1. chd adsorbed on Mo(110) precovered with 1.1 PhMe per nm², 1.75 nm² cell, chd: 1,3-cyclohexadiene: rev-vdW-DF2 shortest bond from adsorbate C to surface Mo 2.18 Å, shortest bond from adsorbate H to surface Mo 2.10 Å, longest C-C bond length within the adsorbate 1.54 Å, C-H bond length within the adsorbate 1.14 Å